With GGA-PBE, we obtain for neutral As_{Se} in Zr2As3Se (No. 99) (24-atom host supercell) a density of states within about 0.4 eV of the Fermi energy of 0.252 states/eV per atom.
Calculations on an isolated sheet of TiSnW2S4Se4 with GFN1-xTB (tight binding) yield a density of states within about 0.4 eV of the Fermi energy of 0.463 states/eV per atom.